Calculated properties

Compound, Symmetry, System, Functional, Remark, Result
amorphous HfO2 bearing 6.7 OH groups per square nanometer, -, "Cl atom (in Cl3Zr; bonded to Zr, and to Hf of the surface) of the adsorbed product of the step O-H* + ZrCl4 → O-ZrCl3* + HCl, coverage = 0.84/nm2", r2SCAN ΔSCF on r2SCAN+rVV10 geometries, "not checked against measurements; one small patch, and a learned potential made the glass; the product may have lower forms", core-level Cl 2p3/2 binding-energy shift (relative to Cl bonded to Zr in gaseous ZrCl4) -2.84 eV; initial-state part of the Cl 2p3/2 shift (relative to Cl bonded to Zr in gaseous ZrCl4) -1.77 eV; final-state (screening) part of the Cl 2p3/2 shift (relative to Cl bonded to Zr in gaseous ZrCl4) -1.07 eV
aqueous cleavage of the Si-O bond of Si(OSiH3)2(O⁻)-OSiH3 (a cluster model of SiO2 in an alkali) by HF2⁻, -, "explicit solvation by 3 further H2O, 1 mol dm⁻³ etchant, by an associative mechanism", LC-ωPBE-D3(BJ)/SMD//B3LYP-D4, this method missed its lab check; continuum solvation is poor at so high a charge, "Gibbs energy barrier at 25 °C (largest rise from the reactants or any minimum reached first) 52.9 kJ/mol; log10 of the Eyring rate per bond in s⁻¹ (25 °C, 1 mol/L of etchant) 3.5"
"initially bare Ir(100), after adsorbing 3.4 Br per nm²", -, "reaction Br(g) → Br(surface), 1.18 nm² cell", rev-vdW-DF2//r2SCAN+rVV10, r2SCAN+rVV10 missed its lab check, mean reaction energy (from zero up to this coverage) -3.25 eV
"a-InGaZnO4 (low density, 5.24 g/cc)", -, "O atom (neighbours Zn at 1.96 Å (which has 4 O), In at 2.09 Å (4 O), In at 2.15 Å (5 O), Zn at 2.26 Å (4 O); 3.34 Å from the defect) at an O vacancy holding two H (charge 0; as two H on metals; the missing O was bonded to 1 In, 1 Ga and 1 Zn; nearest metals Ga at 1.7 Å, Zn at 2.0 Å, In at 2.6 Å, Zn at 3.0 Å and In at 3.6 Å)", r2SCAN meta-GGA, such values missed their lab check; a learned potential made the glass; includes a lasting rearrangement of the glass, quadrupole coupling C_Q of ¹⁷O 4.27 MHz; field-gradient asymmetry η 0.12
4H-SiC, P63mc, "Ta on Si's site, 4H polytype, charge -1, spin 1, on the quasi-cubic site of Si, about C3v symmetry, nucleus: Si with 4 C at 1.88 to 1.90 Å, 4.54 Å from the atom with the most spin, mean of 3 alike", HSE06 hybrid DFT, -, net spin on the atom (in its Voronoi cell) 0.002 electrons; net s spin on the atom (in its PAW sphere) 0.001 electrons
zinc-blende InP, F-43m, "Tc on In's site, in its lowest form at each charge", DD-r2SCAN, -, transition level above valence band (+2/+1) 0.12 eV; pressure coefficient of the transition level's height above the valence band (+2/+1) -30 meV/GPa; pressure coefficient of the transition level's depth below the conduction band (+2/+1) 118 meV/GPa
α-AlF3(01-12) at its sixfold site, -, "reaction Al(tfac)* + F* + Htfac(g) → Al(tfac)2* + HF(g) (tfac = trifluoroacetylacetonate) at a top Al atom (originally bonded to 6 F), 1.92 nm² cell", HSE06-D3(BJ)//r2SCAN+rVV10, not checked against measurements; a state may be metastable, reaction energy of the ligand's uptake 0.31 eV
freestanding ZnO thin film with (0001) orientation and 10 cation layers derived from the wurtzite structure (P63mc), -, "2×2 in-plane supercell, A = 36 Å², 2 OH⁻ added to the positive termination and an equal number of H⁺ to the negative one", r2SCAN+rVV10, not checked against measurements, change from the bulk in the spacing between cation layers 7 and 8 (counted from the polarization's positive face) 0.2 %; change from the bulk in the spacing between cation layers 8 and 9 (counted from the polarization's positive face) 0.2 %; change from the bulk in the spacing between cation layers 9 and 10 (counted from the polarization's positive face) 0.5 %
gas-phase ligand exchange MoH2(EtCp)2 + AlH3 → MoH3(EtCp) + AlH2(EtCp), -, -, ωB97X-D3(BJ), -, "activation entropy at 298 K and 1 bar (from separated reactants, triplet path) -139.3 J/(mol K); zero-point contribution to the activation enthalpy (from separated reactants, triplet path) 3.6 kJ/mol"
2H-aluminium nitride, -, "complex formed by gallium incorporated on the aluminum sublattice and zinc incorporated on the aluminum sublattice, charge +1, spin 1, about Cs symmetry, nucleus: N with 3 Al at 1.91 Å and 1 Zn at 2.15 Å, with the most spin", r2SCAN on HSE06 geometries, in a test radical the isotropic part was over 25% off the all-electron value, isotropic ¹⁴N hyperfine coupling a 13.7 MHz; axial ¹⁴N hyperfine coupling b (A∥ = a + 2b) 10.9 MHz
the gas-phase dissociative ionization e⁻ + Se(NH2)(NEt2) → Se(NEt2)⁺ + NH2 + 2 e⁻, -, -, CCSD(T)//ωB97X-D3(BJ), not checked against measurements, thermochemical threshold energy at 0 K 9.59 eV
hexagonal La2O3(0001) with no adsorbates, -, "etch step *OH + *OH → *O + H2O(g) (H2O forming from OH and a neighbouring OH; once the site has reacted with 2 HF), 1.20 nm² supercell", rev-vdW-DF2//r2SCAN+rVV10, not checked against measurements; other bonds change too; the initial surface may have a lower form, "reaction energy (to the separated products) 1.15 eV; reaction energy (to the adsorbed products, before desorption) 0.43 eV"
cubic zinc(II) sulfide, -, "complex formed by sodium incorporated on the zinc sublattice and sodium incorporated on the zinc sublattice, most stable geometry for each charge state", DD-r2SCAN, the pair may not be bound; not checked against measurements, transition level above valence band (0/-2) 1.18 eV; pressure coefficient of the transition level's height above the valence band (0/-2) 8 meV/GPa; pressure coefficient of the transition level's depth below the conduction band (0/-2) 54 meV/GPa
amorphous In-Ga-Zn-O (In:Ga:Zn = 2:1:3), -, "Zn atom (bonded to 4 O at 1.88 to 2.11 Å), melt-quench model no. 4, without defects", r2SCAN with semicore states, such values missed their lab check; a learned potential made the glass, quadrupole coupling C_Q of ⁶⁷Zn -29.3 MHz
"Si(111) with a full monolayer of Cl, one bound to each top Si atom", -, "surface Si atom (bonded to 3 Si, and to F of the adsorbate; 2.1 Å below the adsorbate-free surface's top heavy atom) beside reacted ClF3 (split into Cl (on Si), 2 × F (on Si) and Cl2FSi (with Cl2Si from the slab, with no bond to the surface)), coverage = 0.87/nm2", r2SCAN+rVV10, other products may be lower, shortest bond length Si-Si 2.32 Å; longest bond length Si-Si 2.35 Å; bond length Si-F (to the adsorbate) 1.60 Å
regular Si-N bond near the nitrided SiO2/4H-SiC interface on the polar faces, -, "0.3 Å into the amorphous SiO2 from interface 1, the Si face, (0001), of 4H-SiC against nitrided SiO2, total charge 0, reaction: Si-N + HF → Si-F + H-N", RPBE + transition-state theory with a kT/h prefactor, "one path at one site in one model; an end point may not be fully relaxed; more than one step, with one saddle converged; not checked against measurements", log10 of the zero-point-corrected reverse rate per second (at 125 °C) 4.8; log10 of the zero-point-corrected reverse rate per second (at 400 °C) 8.4